First-principles data

crystal & symmetry & functional & result \\
\hline
rhombohedral Ba$_2$Sr$_3$Al$_9$ & R$\bar{3}$m & r2SCAN & elastic constant (C11) 90.7 GPa; elastic constant (C12) 19.5 GPa; elastic constant (C13) 20.1 GPa; elastic constant (C33) 81.8 GPa; elastic constant (C44) 29.4 GPa; elastic constant (C14) 7.9 GPa \\
rhombohedral BiAm$_3$Ru$_4$O$_{14}$ & R$\bar{3}$m & r2SCAN & nearest neighbours (Ru–O) 1.99 Å; nearest neighbours (Am–O) 2.22 Å; nearest neighbours (Bi–O) 2.26 Å \\
monoclinic Cr$_2$(PO$_4$)I & P2$_1$/c & HSE06 & sizes of the largest moments within atomic spheres (Cr) 3.12 μB \\
tetragonal ScCu$_4$P$_2$ & P4$_2$/mnm & r2SCAN & bulk modulus 141 GPa \\
tetragonal Rb$_2$SeI$_2$Cl$_4$ & I4/m & r²SCAN+rVV10 shifted to the HSE06 gap & computed onset above band gap 0.34 eV; onset of direct absorption at 10 per μm 2.40 eV; direct absorption at 589 nm 0.00 per μm; efficiency of an ideal solar cell 0.5 μm thick by direct absorption 12.9 % \\
tetragonal RaIn$_2$Te$_4$ & I422 & r²SCAN+rVV10 shifted to the HSE06 gap & refractive index at long wavelengths 2.70; electronic permittivity 7.27; refractive index at 589 nm 3.08; birefringence at long wavelengths 0.260; birefringence at 589 nm 0.369; onset of direct absorption at 1 per μm 2.45 eV \\
monoclinic Na$_2$Bi(CO$_3$)(PO$_4$) & P2$_1$/m & r2SCAN & mean Bader basin volume (Na) 8.9 Å³; mean Bader basin volume (Bi) 18.7 Å³; mean Bader basin volume (C) 3.5 Å³; mean Bader basin volume (P) 2.9 Å³; mean Bader basin volume (O) 16.8 Å³ \\
orthorhombic LaMnC$_2$ & Amm2 & r2SCAN & interband ε2 (0.5 eV) 0.57; interband ε2 (0.75 eV) 3.8; interband ε2 (1 eV) 7.4; interband ε2 (1.25 eV) 8.5; interband ε2 (1.5 eV) 10; interband ε2 (2 eV) 18 \\